Compound & Space group & System & Method & Remark & Result \\
\hline
triclinic vanadium tungsten oxide (VWO₅) & P1, no. 1 & - & r²SCAN & - & volume per atom 12.9 Å3/atom \\
rhombohedral yttrium scandium oxide (Y₃ScO₆) & R-3, no. 148 & Mn_Sc (site 2 of 2), sublattice concentration 1/4 & PBEsol & doubtful: two programs disagree under PBEsol & computed largest spacing between adjacent energy levels near the Fermi level 1.191 eV; computed energy gap between occupied and unoccupied states 0.148 eV \\
trigonal mercury zinc sulfide (HgZn₇S₈) & P3m1, no. 156 & V_Zn⁰ (site 2 of 7), 48-site supercell, all Δμ = 0 relative to the elemental phases & r²SCAN & - & defect formation enthalpy ΔHf 4.20 eV \\
tetragonal cesium ruthenium oxide (Cs₄RuO₄) & I4/m, no. 87 & - & HSE06 & not the ground state & unit-cell edge length a 8.696 angstrom; c lattice constant 5.991 angstrom; density 5.107 g cm⁻³; average distance from each atom to its closest neighbor 2.282 angstrom; minimum nearest-neighbour distance 1.884 angstrom \\
SrPdSn3 & I4mm & neutral Sn-on-Pd antisite, 25-atom cell, from the pure elements & HSE06 & doubtful: it includes the strain energy of another functional's geometry & defect formation enthalpy ΔHf 2.77 eV \\
SrRh2Al2 & P4/nmm & (100) surface, 4.3 Å film & r²SCAN & - & vacuum work function 2.64 eV \\
Ti2Pt6Cu3Ag & Cm & - & EAM (force field) & doubtful: it relaxed to a cell whose proportions differ from the given one's by over 8% & volume per atom 14.3 Å3/atom \\
monoclinic TaPt₂Se₃Te₃ & Cm, no. 8 & - & PBEsol & - & ΘD (elastic) 165.8 K \\
tetragonal intermetallic TaV₂W₃ & P4/mmm, no. 123 & v_V⁰, 24-site supercell, all Δμ = 0 relative to the elemental phases & r²SCAN+SOC & - & defect formation enthalpy ΔHf 4.21 eV \\
rhombohedral intermetallic MgCo₄Ga₃ & R-3m, no. 166 & - & r²SCAN & - & K0 177 GPa \\
tetragonal intermetallic MgPd₂Zn & I4/mmm, no. 139 & V_Mg⁰, supercell of 32 atoms & r²SCAN+SOC & - & electronic density of states near the Fermi level (within about 0.4 eV) 0.240 states/eV per atom \\
cubic potassium tantalum niobium oxide (K₂TaNbO₆) & Fm-3m, no. 225 & - & PBEsol & - & Hill shear modulus 123.9 GPa; Hill-averaged Young's modulus 307.0 GPa; formation energy referenced to the Pm-3m phases of KTaO₃ and KNbO₃ 0.371 meV per atom; Poisson's ratio from the Hill-averaged bulk and shear moduli 0.239; longitudinal sound velocity vl (polycrystalline) 7.836 km s⁻¹; S-wave velocity of the polycrystalline material 4.592 km s⁻¹ \\
Zr4Rh4InGa3 & Imm2 & - & PET-MAD-S 1.6 (machine-learned potential) & - & S-wave velocity of the polycrystalline material 2.224 km s⁻¹; ΘD (elastic) 287.7 K \\
monoclinic barium bismuth oxyborate & C2/m, no. 12 & - & r²SCAN+D3(BJ)-ATM & - & ΔEf -2.41 eV/atom \\
Ba5CaMg4 & P4/mmm & (101) surface, 12.6 Å film & HSE06 & - & vacuum work function 2.65 eV \\
monoclinic hafnium zirconium nitride (Hf₅Zr₃N₄) & Cm, no. 8 & - & PBEsol & - & volume per atom 15.5 Å3/atom \\
hexagonal scandium iridium arsenide (Sc₆IrAs₂) & P-62m, no. 189 & (10-10) facet, film 6.3 angstroms in thickness & BEEF-vdW & doubtful: it includes the strain energy of another functional's geometry & surface energy σ 1.00 J/m² \\
trigonal In₂Ga₂N₃As & P3m1, no. 156 & Sn_As, sublattice concentration 1/4 & r²SCAN & doubtful & electronic density of states near the Fermi level (within about 0.4 eV) 0.108 states/eV per atom \\
Sr3FeCu2O9 & P-3 & neutral Sr vacancy (site 2 of 2), 45-atom cell & r²SCAN & - & average outward movement of the atoms coordinating the defect site 0.100 angstrom; maximum displacement of a host atom from its unrelaxed position 0.136 angstrom \\
Ge2CSn3Si2 & Cm & - & TPSSh & doubtful: it includes the strain energy of another functional's geometry & formation energy referenced to the Cm phases of Ge₃Sn₃Si₂ and C₃Sn₃Si₂ 54.74 meV per atom \\
monoclinic Pd₁₁SiIn₄ & C2, no. 5 & far configuration & HSE06 & - & electronic density of states near the Fermi level (within about 0.4 eV) 0.278 states/eV per atom \\
cubic intermetallic LaPt₄Zn & F-43m, no. 216 & - & GAM & - & electronic density of states near the Fermi level (within about 0.4 eV) 0.443 states/eV per atom \\
tetragonal intermetallic Co₄PdAl₅ & P4/mmm, no. 123 & (101) facet, film 5.5 angstroms in thickness & BEEF-vdW & - & net spin moment 0.35 Bohr magnetons per atom \\
rhombohedral gold bismuth telluride (AuBi₂Te) & R-3m, no. 166 & V_Te⁰, 28-site supercell, all Δμ = 0 relative to the elemental phases & N12 & doubtful: it includes the strain energy of another functional's geometry & defect formation enthalpy ΔHf -0.19 eV \\